First-principles data

[r2SCAN+D4] C₆H₈N₂O₄S [P2₁/m, #11] (remark: doubtful): hole mass (harmonic mean over directions) = 7.000 m_e
[r²SCAN] Sr4Sn3O10 [I4/mmm], +1.6% biaxial strain in the (100) plane: hole mass (harmonic mean over directions) = 1.309 m_e, energy relative to the unstrained cell = 6.467 meV/atom, mean in-plane stress, positive in tension = 4.758 GPa
[GGA-PBEsol] CdZnCu₄Si₂S₄Se₄ [P1, #1], -1% uniaxial strain along [010]: hole mass (harmonic mean over directions) = 0.352 m_e, energy relative to the unstrained cell = 0.551 meV/atom, uniaxial stress, positive in tension = -0.834 GPa
[r²SCAN] Cd₅SnSeTe₅ [Pm, #6]: hole mass (harmonic mean over directions) = 0.800 m_e
[r²SCAN] Pb₄BeSSe₄ [I4/m, #87]: hole mass (harmonic mean over directions) = 0.313 m_e
[GGA-PBEsol] Na₄AgI₅ (sodium silver iodide) [R3̄m, #166]: hole mass (harmonic mean over directions) = 0.963 m_e
[DFT-LDA] HfRuBr₆ (hafnium ruthenium bromide) [P3̄1m, #162] (remark: doubtful): hole mass (harmonic mean over directions) = 5.927 m_e
[HISS] ordered SnTe₀.₂₅S₁.₇₅ [P3m1, #156], +3% biaxial strain in the (0001) plane (remark: doubtful): hole mass (harmonic mean over directions) = 0.577 m_e
[optPBE-vdW] zinc-blende BeS, -0.75% biaxial strain in the (111) plane: hole mass (harmonic mean over directions) = 0.490 m_e, energy relative to the unstrained cell = 1.225 meV/atom, mean in-plane stress, positive in tension = -1.740 GPa
[GGA-PBEsol] RbLiCdSe2 [I-4m2]: hole mass (harmonic mean over directions) = 0.458 m_e
[WC] PbSnCaSrTe₄ [P2/m, #10]: hole mass (harmonic mean over directions) = 0.274 m_e
[GGA-PBEsol] Au₂Cs₄AsP [Amm2, #38], -2.4% uniaxial strain along [100]: hole mass (harmonic mean over directions) = 0.790 m_e, energy relative to the unstrained cell = 0.927 meV/atom, uniaxial stress, positive in tension = -0.359 GPa